{"formula": "VNbO5", "sg": "P21/m", "case": "(010)-oriented surface, 7.4 Å thick film", "xc": "N12", "remark": "doubtful: it includes the strain energy of another functional's geometry", "γ_surf [J/m^2]": 0.47}
{"formula": "Pd5Ni2", "sg": "I4/mmm", "case": "(100) surface, 4.0 Å film", "xc": "r2SCAN", "remark": "doubtful: it includes the strain energy of another functional's geometry", "γ_surf [J/m^2]": 1.85}
{"formula": "Au2MgBa", "sg": "R-3m", "case": "(11-20)-oriented surface, 14.1 Å thick film", "xc": "r2SCAN", "γ_surf [J/m^2]": 0.70}
{"formula": "nickel(II) tungstate", "sg": "P21/c", "case": "(001)-oriented surface, 7.5 Å thick film", "xc": "r2SCAN", "remark": "doubtful: the cell's symmetry or starting geometry may have kept it from a lower structure", "γ_surf [J/m^2]": 1.18}
{"formula": "In2Se", "sg": "C2/m", "case": "(100) surface, 9.1 Å film", "xc": "PBEsol", "γ_surf [J/m^2]": 0.37}
{"formula": "YNi4GaAl2", "sg": "R-3m", "case": "(10-10) surface, 4.6 Å film", "xc": "r2SCAN+rVV10", "γ_surf [J/m^2]": 1.87}
{"formula": "Ni3MnMg2", "sg": "P63/mmc", "case": "(10-10)-oriented surface, 4.2 Å thick film", "xc": "r2SCAN", "γ_surf [J/m^2]": 1.65}
{"formula": "InZrSc2", "sg": "I4/mmm", "case": "(100)-oriented surface, 13.1 Å thick film", "xc": "r2SCAN", "γ_surf [J/m^2]": 1.45}
{"formula": "RhSrO6I", "sg": "P312", "case": "(11-20)-oriented surface, 5.2 Å thick film", "xc": "HSE06", "γ_surf [J/m^2]": 0.98}
{"formula": "Ge6SiC", "sg": "R3m", "case": "(11-20)-oriented surface, 9.5 Å thick film", "xc": "PET-OMAD-S (machine-learned potential)", "γ_surf [J/m^2]": 0.78}
{"formula": "bismuth oxyselenide", "sg": "C2/c", "case": "(001)-oriented surface, 5.7 Å thick film", "xc": "r2SCAN", "γ_surf [J/m^2]": 0.39}
{"formula": "NiPd2Pt2Fe4", "sg": "C2/m", "case": "(100)-oriented surface, 5.4 Å thick film", "xc": "r2SCAN", "γ_surf [J/m^2]": 2.00}
{"formula": "GaRhO4", "sg": "I41md", "case": "(110)-oriented surface, 11.2 Å thick film", "xc": "HISS", "remark": "doubtful: it includes the strain energy of another functional's geometry", "γ_surf [J/m^2]": 1.45}
{"formula": "Y2InN", "sg": "Cmcm", "case": "(001) surface, 9.6 Å film", "xc": "r2SCAN", "γ_surf [J/m^2]": 0.99}
{"formula": "hexagonal holmia", "case": "(11-20)-oriented surface, 5.4 Å thick film", "xc": "PBEsol", "remark": "not the ground state", "γ_surf [J/m^2]": 1.51}
{"formula": "VZr3HfN5", "sg": "I4mm", "case": "(110)-oriented surface, 6.7 Å thick film", "xc": "PBEsol", "remark": "not the ground state", "γ_surf [J/m^2]": 1.47}